Formula, Symmetry, System, Functional, Remark, Result
interstitial O near the interface of amorphous Al2O3 on amorphous InGa3Zn2O8, -, "2.2 Å into the amorphous InGa3Zn2O8 from interface 1, bonded to 1 Al + 1 In + 1 Zn at charge +2, bonded to 2 Al + 1 Ga + 1 Zn at charge -2", HSE, one site in one model; shallow levels aren't counted; includes a wider rearrangement of the stack; the defect moves or rebonds away from this site; its depth differs with its charge, equilibrium charge state for E_F = E_VBM of a-InGa3Zn2O8 2 e; defect charge state with the Fermi level at the conduction band edge of amorphous InGa3Zn2O8 -2 e
zinc-blende indium phosphide, -, "defect pair of Sn on the In site and a P-on-In antisite defect (SnIn–PIn), charge +1, Cs symmetry, local vibrational mode: the 2nd highest of 11", r²SCAN, -, harmonic wavenumber ν̃ 399 cm-1; harmonic wavenumber for a supercell of 64 lattice sites with single-k-point sampling 397 cm-1
"WF6 adsorbed on AlN(0001), with OH on three in four of the top Al atoms and H2O on the rest", -, "coverage 1.00 per nm², intact", HSE06-D3//r2SCAN+rVV10, "not checked against measurements; the slab has an unscreened polarization field; the surface is metastable, as it has a lower form; a bond of the surface opens", "E_slab+ads − E_slab − E_ads,free -1.78 eV"
rutile TiO2, -, "(101) film clamped to the lattice of SnO2, space group P1", r2SCAN+rVV10, not checked against measurements, strain energy relative to the unstrained cell 116.0 meV per formula unit; average in-plane stress (tensile positive) 11.4 GPa; in-plane strain imposed via the basal lattice parameter (positive = tensile) 3.56 %; in-plane misfit strain from the c lattice constant (tensile positive) 8.48 %
α-aluminum oxide, -, "Rh in an interstitial position (Rh_i), charge +1, spin 1, about S6 symmetry, nucleus: Al with 6 O at 1.83 to 1.98 Å, 3.7 Å from the atom with the most spin, mean of 6 alike", PBEsol on HSE06 geometries, -, aluminum-27 nuclear quadrupole coupling eQV_zz/h -3.59 MHz; spin density integrated over the atom's Voronoi cell 0.004 electrons
bixbyite indium(III) oxide, -, "defect pair of a native O interstitial and W on the In site (O_i–W_In), charge +1, C1 symmetry, atom: the defect's O, with 1 W, 2 In and 4 O as neighbours", r²SCAN, -, highest local vibrational mode (LVM) frequency with only this atom allowed to move 755 cm-1; second-highest vibrational wavenumber from the single-atom partial Hessian (all other atoms frozen) 505 cm-1; Einstein wavenumber along the softest principal axis (all other atoms fixed) 286 cm-1
ordered Hf0.5Zr0.5O2, Pc, "defect pair of Sc on the Hf site and La on the Hf site (ScHf–LaHf), polar orthorhombic phase, Hf and Zr in alternate (001) planes, charge -1, spin 1/2, about C1 symmetry, nucleus: Zr with 7 O at 2.03 to 2.30 Å, 3.96 Å from the atom with the most spin", DD-PBE0 on HSE06 geometries, this charge is never the stable one; the isotropic part is numerically unsure by about 3 MHz; the isotropic part lacks core polarization, ⁹¹Zr isotropic hyperfine coupling constant -19.0 MHz
Au_Ru substitutional defect in amorphous Ru50Ti50, -, unweighted average over sites, r²SCAN, not checked against measurements; a learned potential made the glass, E_sub with μ_Au and μ_Ru set to the bulk elements 0.22 eV
supported Al_2 cluster on bare TiC(100), -, "putative global minimum, unreacted with the surface", GGA-PBEsol, the same calculation in r2SCAN+rVV10 missed its lab check, "binding energy per atom relative to isolated adatoms (positive = bound) 0.23 eV; E_detach (one atom to an isolated adatom) 0.46 eV; formation energy per atom with respect to bulk metal 0.67 eV; average binding energy per atom of the supported cluster, free-atom reference (positive = bound) 3.14 eV"
monoclinic gallium(III) oxide, -, "defect pair of a vacancy on the Ga sublattice and Ca on the Ga site (VGa–CaGa), first Ga site 4-coordinate by O, mean 1.84 Å, second Ga site 6-coordinate by O, mean 2.00 Å, spin-only moments 1 μB (charge +1) and 2 μB (charge 0)", r²SCAN, the same atoms are lower as another defect; the spin is unsure; may be a broken-symmetry spin state; such energies were too low in their lab check, vertical emission energy for radiative capture of an electron by the defect in charge state +1 1.77 eV
diamond (carbon), -, "Re on a lattice site (ReC), charge +1, spin 1, about Td symmetry, nucleus: Re with 12 C at 1.85 to 2.59 Å, part of the defect and with the most spin", PBEsol on HSE06 geometries, "transition-metal guests' couplings missed their lab check; the orbital term is left out, and may be large", anisotropic ¹⁸⁷Re hyperfine constant b (A∥ = a + 2b) 0.00 MHz
4H-silicon carbide, P63mc, "defect pair of Sc on the Si site and F on the C site (ScSi–FC), 4H polytype, charge +1, spin 1/2, on the hexagonal site of C and the quasi-cubic site of Si, about Cs symmetry, nucleus: C with 4 Si at 1.85 to 1.91 Å and 1 Sc at 2.94 Å, 1.85 Å from the atom with the most spin", r2SCAN on HSE06 geometries, in a test radical the isotropic part was over 25% off the all-electron value, "¹³C Fermi contact term a 35.1 MHz; dipolar part of the ¹³C hyperfine interaction, (A∥ − A_iso)/2 7.41 MHz"
rock-salt-structured MgO with Mg-site Be substitution (5 in 16 f.u.), -, "SQS, no configurational averaging, zero stress, space group: P1, pseudocubic axes: a ≤ b ≤ c", DFT-LDA, the same calculation in r2SCAN+rVV10 missed its lab check, polar soft-mode frequency ω_SM along c 299 cm-1
ScCp3 adsorbed on Sc/Si-terminated ScSi(010) (axes c < a < b), -, -, detailed balance with unit sticking on optB88-vdW//rev-vdW-DF2, "the same calculation in rev-vdW-DF2 missed its lab check on binding energies; an adsorbate's ring lies on the surface, and has nearly left its metal", base-10 logarithm of the desorption rate constant in s⁻¹ at 200 °C -4.3; base-10 logarithm of the desorption rate constant in s⁻¹ at 300 °C -0.4; base-10 logarithm of the desorption rate constant in s⁻¹ at 400 °C 2.3
a free-standing (101) film of 8 cation layers cut from polar orthorhombic (Pca21) ZrO2, -, "polar axis c, 1×2 cell, with 3 × (F⁻ added on the positive face and O replaced by F on the negative face) per 74 Å² cell", r2SCAN+rVV10, not checked against measurements; the k-mesh can miss a band edge, bulk-based EA of the negatively polarized surface 2.95 eV
a-InGaO (In:Ga = 1:2), -, "O atom (bonded to 1 In and 3 Ga; to 3 Ga without the defect; 3.50 Å from the defect) at an O vacancy (charge 0; the missing O was bonded to 2 In and 1 Ga; nearest metals Ga at 1.6 Å, In at 1.7 Å, In at 2.7 Å, In at 2.9 Å and Ga at 3.4 Å)", r²SCAN, not checked against measurements; a learned potential made the glass; with the core hole its sign may differ, initial-state O 1s core-level binding energy shift relative to the O average in the defect-free film 0.18 eV; initial-state O 1s core-level binding energy shift relative to the same atom in the defect-free structure 0.07 eV
Fe-doped Σ3 (112)[1-10] symmetric tilt grain boundary in bcc Mo, -, solute coverage of one atom per 0.73 nm², RPBE, only its sign in r2SCAN was checked against measurements, "change in Griffith work of interfacial separation per solute atom (Rice-Wang, negative if embrittling), solute at the energetically preferred site on either fracture surface -0.36 eV"
an α-In2Se3-type monolayer of GaInSSe2 (Se-Ga-S-In-Se from the bottom), -, "the polar form is the one with its fourfold metal below, in a form with sixfold metals and the middle anion centred (AbCaB), on its own relaxed lattice", DFT-LDA, not checked against measurements, ΔE relative to the polar phase 479.05 meV per 5-atom cell
beta-silicon nitride, P63/m, "C on the N site (CN), 2c N site (threefold axis), q = +1, C off-site, no free-carrier scattering, 1×10²⁰ cm⁻³", PBEsol (partly with r2SCAN force constants) + T-matrix and Boltzmann transport, the same calculation in r2SCAN missed its lab check on dopants that give free carriers; the defect's scattering is probably a little low; this method makes the pure crystal's conductivity far too high, mode-averaged phonon-defect scattering rate at ν = 2 THz 0.44 ns⁻¹; mode-averaged phonon-defect scattering rate at ν = 3 THz 3.5 ns⁻¹; mode-averaged phonon-defect scattering rate at ν = 4 THz 5.3 ns⁻¹; mode-averaged phonon-defect scattering rate at ν = 6 THz 45 ns⁻¹; mode-averaged phonon-defect scattering rate at ν = 8 THz 93 ns⁻¹; mode-averaged phonon-defect scattering rate at ν = 12 THz 100 ns⁻¹
bare GaAs (110) substrate, -, "F atom (bonded to Mo; one of 6 alike) of intact adsorbed MoF6, surface concentration Γ = 0.74 nm⁻²", PBEsol ΔSCF on r2SCAN+rVV10 geometries, "its lab check passed, but had no case like this; less sure, as electrons probably drifted into a level that the hole pulls down", "E_B(F 1s) (adsorbate-free surface E_vac = 0, calibrated to one experimental line) 689.62 eV"
2H-molybdenum ditelluride, P63/mmc, Sn on the Mo site (SnMo), r2SCAN+rVV10 with HSE06 band edges, -, donor level (+/0) above E_v 0.31 eV; donor level (+/0) below E_c 0.88 eV; acceptor level (0/-) above E_v 0.58 eV; acceptor level (0/-) below E_c 0.61 eV
Zr4Al3, P6/mmm, "defect pair of a vacancy on the Zr sublattice and N in an interstitial position (V_Zr–N_i), vacant Zr site, Wyckoff position 2d", RPBE, not checked against measurements; probably only metastable against splitting into two defects, "formation energy above that of the most favorable N site, at the Zr-rich extreme where the formation energy of a native defect falls to zero 3.83 eV; formation energy above that of the most favorable N site, at the Al-rich extreme where the formation energy of a native defect falls to zero 2.65 eV; defect formation energy relative to the lowest-energy N site, with chemical potentials halfway between their extremes 3.24 eV"
polar orthorhombic hafnia, Pca21, "N on the O site (NO), on O bonded to 3 Hf at 2.10 Å on average, magnetization 1 μB per cell at charge 0 and 0 μB per cell at charge -1, not the lowest-energy form at charge -1", r²SCAN, "from an extrapolated curve; such barriers missed their lab check, and real ones can be far lower", "classical hole trapping barrier from configuration-coordinate potential energy curves, defect charge -1 before capture 0.06 eV"
c-boron nitride, -, "defect pair of a vacancy on the B sublattice and C on the B site (VB–CB), charge 0, spin 1, about Cs symmetry, nucleus: C with 4 N at 1.40 to 1.53 Å, part of the defect, 4.04 Å from the atom with the most spin", HSE, -, "¹³C Fermi contact term a -0.14 MHz; dipolar part of the ¹³C hyperfine interaction, (A∥ − A_iso)/2 0.39 MHz; spin density integrated over the atom's Voronoi cell 0.000 electrons"